InS (indium sulfide), ultrathin sheet; PBE+D3(BJ); valence band maximum below the vacuum level: 5.7 eV
Na2CdCl4 (sodium cadmium chloride) (space group Pbam, #55), (010) face, 17.7 Å thin film; HSE06@PBE; valence band maximum below the vacuum level: 8.1 eV
GeSiO4 (space group C2221), (110) surface, 15.0 Å film; DFT-PBEsol; valence band maximum below the vacuum level: 8.3 eV
GeMg2Se3 (space group P-3m1, #164), (11-20) face, 7.9 Å thin film; rev-vdW-DF2; valence band maximum below the vacuum level: 5.1 eV
Ga2AlAs3 (gallium aluminum arsenide) (space group Imm2, #44), (010) face, 18.3 Å thin film; PBE0@PBE; valence band maximum below the vacuum level: 5.8 eV
AuBr (gold bromide) (space group P42/ncm, #138), ultrathin sheet, 2 layers thick; r2SCAN+D3(BJ); valence band maximum below the vacuum level: 5.5 eV
MgCdSSe (space group P3m1, #156), (11-20) face, 4.2 Å thin film; HSE06@PBE; valence band maximum below the vacuum level: 7.0 eV
alpha-SnO (space group P4/nmm), sheet, 1 layer; r2SCAN+D3(BJ); valence band maximum below the vacuum level: 5.8 eV [measured: SnO (P4/nmm): ionisation energy = 4.65 eV (film, p-type, measured in air, photoelectron spectroscopy in air)]
BN, Si substituting for B in a sheet, 25% Si; DFT-PBEsol (remark: doubtful); valence band maximum below the vacuum level: 4.5 eV
zinc-blende MgO, (110) face, 21.2 Å thin film; DFT-r2SCAN; valence band maximum below the vacuum level: 5.8 eV [measured: MgO (Fm-3m): ionisation energy = 6.7 eV (MIES)]
InAl2NP2 (space group P3m1, #156), (11-20) face, 5.6 Å thin film; HSEsol; valence band maximum below the vacuum level: 5.7 eV
rutile MgF2 (space group P42/mnm), (001) surface, 7.7 Å film; PBE0@PBE; valence band maximum below the vacuum level: 10.1 eV
As2Se3, neutral Se vacancy (site 2 of 3) in a sheet, 30-atom cell; DFT-PBE; valence band maximum below the vacuum level: 4.8 eV
BiS2 (bismuth sulfide) (space group C2/m, #12), (001) face, 13.2 Å thin film; DFT-PBE; valence band maximum below the vacuum level: 5.1 eV
IrSi (space group P213), (001) surface, 4.7 Å film; DFT-HSE06 (remark: doubtful: the step to a band edge, which was taken from another method's bands, may not hold here); valence band maximum below the vacuum level: 5.1 eV
BeCdSSe (space group R3m, #160), (11-20) face, 5.8 Å thin film; DFT-PBEsol; valence band maximum below the vacuum level: 6.0 eV